Simulation summary

- SiC [P3m1]: r2SCAN meta-GGA (remark: signs depend on the cell's orientation) r<sub>22</sub> 0.26 pm/V, r<sub>13</sub> 0.25 pm/V, r<sub>33</sub> -0.23 pm/V